DFT results

formula  space group  system  method  result
BaHfZrOs3PtAl2  Pmmn  -  GGA-PBEsol  K$_0$ 74 GPa
NaIn3Se3  Pnnm  -  r2SCAN+rVV10  K$_0$ 32 GPa
CuK$_2$Te$_4$V(001)  Fddd  -  r2SCAN+rVV10  ionization energy 4.24 eV
Al$_2$Au$_6$Cu  P$\bar{6}$2m  -  r²SCAN  elastic shear modulus 29 GPa; E 82 GPa
Ba$_2$CrS$_4$  Pnma  double counting: following, kelvin: 600  r2SCAN+DMFT at 600 K, paramagnetic  maximum single-axis long-lived local moment of the paramagnetic phase from DMFT 1.94 Bohr magnetons; largest instantaneous local magnetic moment along one axis from DMFT 2.42 Bohr magnetons
Mg$_3$N$_4$W  Pm  -  r2SCAN+rVV10  magnetization M 0.00 μ_B/atom
Li2Ni2Ga2Al  R-3m  -  r²SCAN  K$_0$ 91 GPa
Ti4CuO2  P63/mmc  -  r²SCAN  K$_0$ 177 GPa
PaRu$_3$  Pm$\bar{3}$m  -  r²SCAN  volume per atom 16.2 Å³ per atom
GdHf$_6$NbO$_{16}$  P1  -  r²SCAN  volume per atom 11.8 Å³ per atom
zinc metaborate  I$\bar{4}$  -  r2SCAN+rVV10  elastic shear modulus 111 GPa; E 282 GPa
CGeLa$_3$  Pnma  -  r²SCAN  magnetization M 0.00 μ_B/atom